Computed values

compound; space group; case; method; remark; result
BeZn3Te4; P-4m2; -; r²SCAN+D3(BJ); -; volume 27 Å³ per atom
GaBr₂I; P6₃/mmc; -1.5% biaxial strain in the (11-20) plane, other dimensions held; DFT (LDA); doubtful: it relaxed to a cell whose proportions differ from the given one's by over 8%; calculated smallest direct gap 0.552 eV
niobium monoselenide; P6₃/mmc; -; DFT (LDA); without LO-TO splitting; top optical phonon 248 cm⁻¹
AlGa₂InAs₄; Pmm2; -0.8% biaxial strain in the (001) plane; hybrid DFT (HSE06); -; "longest distance from As to its first shell of neighbours 2.605 Å; strain normal to the (001) plane 0.737 %"
AlCu₂Ni₂; I4/mmm; -1% biaxial strain in the (001) plane; DFT (PBEsol); -; volume 11 Å³ per atom
TaCuAg₂Te₄; P4̄2m; at 1.5 GPa; rev-vdW-DF2; -; volume 29 Å³ per atom
V₂ZrB₆; P6/mmm; -; DFT (LDA); -; calculated band gap 0.0 eV
AlW₂Ti₃; P4/mmm; -; BEEF-vdW; -; density of states within about 0.4 eV of the Fermi level 1.041 states/eV per atom
Eu2FeH6; Fm-3m; +1% biaxial strain in the (001) plane, other dimensions held; N12; -; net moment 1.6 μB per atom
GeSi₂; P3̄m1; +3% biaxial strain in the (0001) plane; PET-OMat-S (machine-learned potential); -; volume 22 Å³ per atom
Ca4TaNbN6; C2; -; r²SCAN+D3(BJ)-ATM+SOC; -; volume 13 Å³ per atom
LaYBi; P4/nmm; -; DFT (LDA); -; calculated band gap 0.0 eV
VPd3; Pm-3m; +2.4% biaxial strain in the (111) plane, other dimensions held; DFT (PBEsol); not the ground state; net moment 0.3 μB per atom
AlIn₃SbPAs₂; Cm; -; DFT (r2SCAN); -; "density 5.035 g/cm³; mean distance to the nearest neighbour 2.551 Å; lattice constant a 14.19 Å; lattice constant b 4.283 Å; lattice constant c 7.425 Å; β of the conventional cell 99.81 °"
TiRu₂Ta; Fm3̄m; -; DFT (PBEsol); -; "electron-phonon coupling constant λ 0.792; electrons' mean free path at 300 K 4.186 nm"
PbSnAg₂Br₆; Cm; +2% biaxial strain in the (001) plane; DFT (r2SCAN); -; "lattice constant a 12.28 Å; lattice constant b 9.075 Å; lattice constant c 7.810 Å; density 4.520 g/cm³; mean distance to the nearest neighbour 2.739 Å; shortest distance from Br to its first shell of neighbours 2.644 Å"